[DFT-PBE] rhombohedral ordered CoGe0.25Si0.75 in R3, No. 146, point defect In_Ge, 1 of 4 replaced (remark: doubtful): net spin magnetization integrated over the cell = 0.106 μB, highest spin moment of any atom = 0.008 μB
[DFT-r2SCAN] rhombohedral TlBiS2 in R-3m, No. 166, neutral point defect Bi_Tl, biaxial ε_∥ = +1.5% on (0001), 28 atoms/cell (remark: doubtful): net spin magnetization integrated over the cell = 0.138 μB, highest spin moment of any atom = 0.045 μB
[DFT-r2SCAN] Pb6SeTe5 in P-3m1, Sb substituting for Pb (site 3 of 3), 1 in 18 (remark: doubtful: the moment doesn't fit the electron count, so bands are partly filled on this k-mesh): net spin magnetization integrated over the cell = 0.592 μB, highest spin moment of any atom = 0.087 μB
[LAK] tetragonal CrN in I4/mmm, No. 139, neutral point defect V_N, periodic cell with 32 atoms: net spin magnetization integrated over the cell = 0.270 μB, highest spin moment of any atom = 2.865 μB
[DFT-PBEsol] tetragonal NaLiAsPN4 in I-4, No. 82, point defect S_N, 1 of 16 replaced (remark: doubtful): net spin magnetization integrated over the cell = 0.500 μB, highest spin moment of any atom = 0.076 μB
[DFT-PBE] monoclinic MgHfSi2O7 in C2, No. 5, point defect Cu_Mg, 1 of 4 replaced: net spin magnetization integrated over the cell = 1 μB, highest spin moment of any atom = 0.640 μB
[DFT-r2SCAN] SnGeSiN4 in Pm, Bi substituting for Ge (site 1 of 2), 1 in 4: net spin magnetization integrated over the cell = 0.926 μB, highest spin moment of any atom = 0.174 μB
[DFT-PBE] MgNiF4 in Cmmm, neutral F vacancy (next to 1 Mg and 2 Ni), 24-atom cell (remark: doubtful): net spin magnetization integrated over the cell = 7 μB, highest spin moment of any atom = 1.698 μB